Crystal; Case; Method; Remark; Result
methylated a-SiO2 representing SiOCH, with surface densities of 2.8 nm⁻² for Si-CH3 and 1.4 nm⁻² for OH; "reaction O-H* + Ru(tmm)(CO)3 → O-Ru(CO)3(tmm·H)* (Ru(tmm)(CO)3 = tricarbonyl(trimethylenemethane)ruthenium) at a full inhibitor layer of (3-aminopropyl)triethoxysilane (bound by APTES + H* → SiC7H18NO2* + C2H6O; 0.7 per nm²), lateral cell area 1.45 nm², under 10 Pa of gas"; transition-state theory on HSE06-D3(BJ)//r²SCAN+rVV10; "not checked against measurements; one patch of a glass that a learned potential made; the slab may have a lower form; with estimated vibrations"; "Arrhenius activation energy of the surface reaction starting from the adsorbed state at 250 °C 1.69 eV; log10 of the first-order rate constant for reaction of the adsorbed species, in s⁻¹, at 250 °C -3.2; log10(k_rev/s⁻¹) at 250 °C 3.7; log10 of the gross forward rate per site in s⁻¹ at 250 °C, not corrected for the reverse reaction -10.6"
clean Cu(110); "tricarbonyl(trimethylenemethane)ruthenium adsorbed on a full inhibitor layer of aniline (bound by aniline → C6H6N* + ½ H2; 3.7 per nm²), simulation cell cross-section 1.08 nm²"; r²SCAN+rVV10; not checked against measurements; E_ads of the molecule (negative = bound) -0.65 eV
amorphous TiO2 with 4.1 OH per nm², carrying the product of O-H* + MoOCl4 → O-MoOCl3* + HCl; reaction MoOCl3* + H2 → MoHCl3(OH)*, 1.46 nm² cell; r²SCAN+rVV10; one patch of a glass that a learned potential made; "r(H–O) for the bond formed, product structure 0.97 Å; r(Mo–H) for the bond formed, product structure 1.67 Å"
TiN(111), with a full layer of O in the places of the next N, and H on one O in three, carrying the product of O-H* + Ru(acac)2(CO)2 → O-Ru(acac)(CO)2* + Hacac; H2 adsorbed, 1.62 nm² cell, gas at 10 Pa; transition-state theory on r²SCAN+rVV10; "not checked against measurements; the precursor's own reaction is doubtful"; lg θeq for molecular adsorption at 250 °C, with no reactions considered -7.7
clean Ru(0001); "reaction Ru(tmm)(CO)3 → Ru(tmm)(CO)2* + CO* (Ru(tmm)(CO)3 = tricarbonyl(trimethylenemethane)ruthenium) at a full inhibitor layer of benzoic acid (bound by PhCOOH → C7H5O2* + ½ H2; 1.9 per nm²), less one molecule per cell,, simulation cell cross-section 1.57 nm²"; rev-vdW-DF2//r²SCAN+rVV10; "not checked against measurements; from a constrained structure, not a true saddle"; "apparent barrier (transition state vs. separated reactants) -3.24 eV; barrier height measured from the adsorbed state 0.12 eV; transition-state energy difference between the inhibited and uninhibited surfaces (inhibited − uninhibited, each at its best site) 0.10 eV"
amorphous MoO3 with 4.1 OH per nm² (a model of molybdenum's native oxide); "reaction Ru(tmm)(CO)3 → Ru(tmm)(CO)2* + CO (Ru(tmm)(CO)3 = tricarbonyl(trimethylenemethane)ruthenium) at a full inhibitor layer of aniline (bound by aniline + OH* → C6H6N* + H2O; 2.7 per nm²), 1.46 nm² cell"; optB88-vdW//r²SCAN+rVV10; "not checked against measurements; from a constrained structure, not a true saddle; one patch of a glass that a learned potential made"; "apparent barrier (transition state vs. separated reactants) 0.73 eV; barrier height measured from the adsorbed state 1.76 eV; transition-state energy difference between the inhibited and uninhibited surfaces (inhibited − uninhibited, each at its best site) 0.25 eV"
model ruthenium native oxide, disordered RuO2 on Ru(0001), OH density 3.8 per nm²; reaction O-H* + Ru(acac)3 → O-Ru(acac)2* + Hacac (Ru(acac)3 = tris(acetylacetonato)ruthenium), lateral cell area 1.57 nm², under 10 Pa of gas; transition-state theory on r²SCAN+rVV10; "not checked against measurements; one patch of a glass that a learned potential made"; "Arrhenius desorption energy E_des of the gaseous product, T = 250 °C 1.37 eV; log10 of the prefactor of desorption of the gaseous product in s⁻¹ at 250 °C 18.6; log10 k in s⁻¹ for the product desorption step at 250 °C 5.4"
amorphous HfO2 with 6.7×10¹⁴ OH/cm²; "reaction O-H* + HfCl4 → O-HfCl3* + HCl at a full inhibitor layer of phenylphosphonic acid (bound by PhPO3H2 + OH* → PC6H5O3* + H* + H2O; 3.3 per nm²), simulation cell cross-section 1.19 nm²"; optB88-vdW//r²SCAN+rVV10; "not checked against measurements; one patch of a glass that a learned potential made"; "ΔE_rxn (separated reactants → adsorbed products) -0.67 eV; overall reaction energy, separated reactants to separated products -0.84 eV"